DFT results

1. K₂AgAuSe₂ (P6̄m2, No. 187), with the lattice vectors of K₂AgAuTe₂: r2SCAN meta-GGA theoretical band-gap energy 0.0 eV